formula  functional  calculated minimum vertical band gap [eV]
layered lithium cobalt dioxide  r2SCANh  3.442